{"compound": "CH2CHC on Ir(100)", "method": "rev-vdW-DF2", "shortest interfacial C–Ir bond, adsorbate C to surface Ir [angstrom]": 1.97, "d_max(C-C) within the adsorbate [angstrom]": 1.45, "longest C–H bond in the adsorbed species [angstrom]": 1.10}